Simulation summary

Q: What does r²SCAN+rVV10 give for Ba2LuAlSe5 (space group P-1)?
A: The average Bader volume per Ba atom is 26.9 Å^3, the average Bader volume per Lu atom is 15.0 Å^3, the average Bader volume per Al atom is 5.8 Å^3 and the average Bader volume per Se atom is 36.7 Å^3.

Task: estimate the r2SCAN meta-GGA result for UB4 (space group P4/mbm).
Answer: average Bader volume per U atom 18.3 Å^3 and average Bader volume per B atom 8.1 Å^3

Q: What does r²SCAN+rVV10 give for Y5SbSe4 (space group Immm)?
A: The average Bader volume per Y atom is 16.3 Å^3, the average Bader volume per Sb atom is 38.8 Å^3 and the average Bader volume per Se atom is 32.0 Å^3.

Q: What does r²SCAN+U+rVV10 give for V3TeCl7 (space group P3m1)?
A: The average Bader volume per V atom is 9.9 Å^3, the average Bader volume per Te atom is 36.9 Å^3 and the average Bader volume per Cl atom is 28.5 Å^3.

Q: What does r2SCAN meta-GGA give for Bi7O6F9 (space group Aem2)?
A: The average Bader volume per Bi atom is 18.4 Å^3, the average Bader volume per O atom is 14.2 Å^3 and the average Bader volume per F atom is 14.6 Å^3.

Task: estimate the r²SCAN+rVV10 result for NpIBrF (space group R3m).
Answer: average Bader volume per Np atom 19.9 Å^3, average Bader volume per I atom 43.9 Å^3, average Bader volume per Br atom 36.4 Å^3 and average Bader volume per F atom 11.5 Å^3

Task: estimate the r2SCAN meta-GGA result for Ag2Pd3Sb2 (space group R-3m).
Answer: average Bader volume per Pd atom 17.0 Å^3, average Bader volume per Ag atom 18.0 Å^3 and average Bader volume per Sb atom 20.4 Å^3

Q: What does r²SCAN+rVV10 give for Sb4Te3 (space group R-3m)?
A: The average Bader volume per Sb atom is 28.8 Å^3 and the average Bader volume per Te atom is 36.6 Å^3.

Task: estimate the r²SCAN+rVV10 result for RbLi2Au2Sb2 (space group R-3m).
Answer: average Bader volume per Rb atom 29.9 Å^3, average Bader volume per Li atom 3.7 Å^3, average Bader volume per Au atom 30.6 Å^3 and average Bader volume per Sb atom 36.9 Å^3

Q: What does r2SCAN meta-GGA give for Nb2Ru5GeB2 (space group P4/mbm)?
A: The average Bader volume per Nb atom is 12.7 Å^3, the average Bader volume per Ru atom is 15.1 Å^3, the average Bader volume per Ge atom is 12.4 Å^3 and the average Bader volume per B atom is 7.1 Å^3.

Task: estimate the r2SCAN meta-GGA result for Ni3Mg2Si (space group P63/mmc).
Answer: average Bader volume per Mg atom 5.5 Å^3, average Bader volume per Ni atom 16.8 Å^3 and average Bader volume per Si atom 16.1 Å^3

Task: estimate the r²SCAN+rVV10 result for HgCaK2Sb2 (space group Ibam).
Answer: average Bader volume per K atom 24.9 Å^3, average Bader volume per Ca atom 15.9 Å^3, average Bader volume per Hg atom 29.8 Å^3 and average Bader volume per Sb atom 55.7 Å^3

Q: What does r²SCAN+U give for V3O7 (space group I4/mmm)?
A: The average Bader volume per V atom is 6.7 Å^3 and the average Bader volume per O atom is 13.4 Å^3.

Q: What does r2SCAN meta-GGA give for InAu4Ag4 (space group I4/mmm)?
A: The average Bader volume per Ag atom is 16.4 Å^3, the average Bader volume per Au atom is 19.7 Å^3 and the average Bader volume per In atom is 16.0 Å^3.

Q: What does r2SCAN meta-GGA give for Pd3Cu13 (space group Amm2)?
A: The average Bader volume per Pd atom is 15.4 Å^3 and the average Bader volume per Cu atom is 11.4 Å^3.

Task: estimate the r2SCAN meta-GGA result for In2CuSc (space group Cmcm).
Answer: average Bader volume per Sc atom 13.2 Å^3, average Bader volume per Cu atom 17.7 Å^3 and average Bader volume per In atom 24.0 Å^3

Q: What does r²SCAN+rVV10 give for Tl3IF2 (space group P21/m)?
A: The average Bader volume per Tl atom is 29.2 Å^3, the average Bader volume per I atom is 46.2 Å^3 and the average Bader volume per F atom is 14.6 Å^3.

Q: What does r2SCAN meta-GGA give for MoDyB4 (space group Pbam)?
A: The average Bader volume per Dy atom is 13.8 Å^3, the average Bader volume per Mo atom is 13.1 Å^3 and the average Bader volume per B atom is 9.1 Å^3.

Task: estimate the r2SCAN meta-GGA result for PuNi3-type Fe3Th (space group R-3m).
Answer: average Bader volume per Th atom 21.9 Å^3 and average Bader volume per Fe atom 14.5 Å^3

Q: What does r2SCAN meta-GGA give for PdMg2Sc (space group F-43m)?
A: The average Bader volume per Sc atom is 13.1 Å^3, the average Bader volume per Mg atom is 8.8 Å^3 and the average Bader volume per Pd atom is 44.5 Å^3.

Task: estimate the r²SCAN+U+rVV10 result for MnAg2K3Cl9 (space group P-3m1).
Answer: average Bader volume per K atom 22.9 Å^3, average Bader volume per Ag atom 15.6 Å^3, average Bader volume per Mn atom 9.9 Å^3 and average Bader volume per Cl atom 29.7 Å^3

Task: estimate the r2SCAN meta-GGA result for BaK6O4 (space group P63mc).
Answer: average Bader volume per K atom 21.2 Å^3, average Bader volume per Ba atom 24.1 Å^3 and average Bader volume per O atom 22.0 Å^3

Task: estimate the r²SCAN+rVV10 result for Bi4GeSe7 (space group P-3m1).
Answer: average Bader volume per Bi atom 24.1 Å^3, average Bader volume per Ge atom 18.5 Å^3 and average Bader volume per Se atom 31.4 Å^3

Task: estimate the r2SCAN meta-GGA result for PdNb2Ti6 (space group P-1).
Answer: average Bader volume per Ti atom 13.8 Å^3, average Bader volume per Nb atom 22.6 Å^3 and average Bader volume per Pd atom 24.2 Å^3

Q: What does r2SCAN meta-GGA give for VBiCaO5 (space group P21/c)?
A: The average Bader volume per Ca atom is 12.4 Å^3, the average Bader volume per Bi atom is 21.6 Å^3, the average Bader volume per V atom is 7.7 Å^3 and the average Bader volume per O atom is 17.5 Å^3.

Task: estimate the r2SCAN meta-GGA result for Mg3Y9C2 (space group P-3m1).
Answer: average Bader volume per Y atom 22.8 Å^3, average Bader volume per Mg atom 40.8 Å^3 and average Bader volume per C atom 21.2 Å^3

Task: estimate the r2SCAN meta-GGA result for Zn2Zr3 (space group P4/mmm).
Answer: average Bader volume per Zr atom 19.0 Å^3 and average Bader volume per Zn atom 20.1 Å^3

Q: What does r2SCAN meta-GGA give for Os4Zr11 (space group Fm-3m)?
A: The average Bader volume per Zr atom is 16.4 Å^3 and the average Bader volume per Os atom is 31.3 Å^3.

Q: What does r2SCAN meta-GGA give for ZnPtMg2 (space group Cmcm)?
A: The average Bader volume per Mg atom is 6.3 Å^3, the average Bader volume per Pt atom is 36.3 Å^3 and the average Bader volume per Zn atom is 18.9 Å^3.

Task: estimate the r2SCAN meta-GGA result for NiAgSe2 (space group P63/mmc).
Answer: average Bader volume per Ag atom 25.7 Å^3, average Bader volume per Ni atom 10.5 Å^3 and average Bader volume per Se atom 23.3 Å^3

Q: What does r²SCAN+rVV10 give for Tl2PbSe2O8 (space group R-3m)?
A: The average Bader volume per Tl atom is 25.4 Å^3, the average Bader volume per Pb atom is 21.1 Å^3, the average Bader volume per Se atom is 8.2 Å^3 and the average Bader volume per O atom is 14.9 Å^3.

Q: What does r2SCAN meta-GGA give for LaYP2O8 (space group P-3m1)?
A: The average Bader volume per La atom is 18.6 Å^3, the average Bader volume per Y atom is 13.0 Å^3, the average Bader volume per P atom is 2.7 Å^3 and the average Bader volume per O atom is 16.3 Å^3.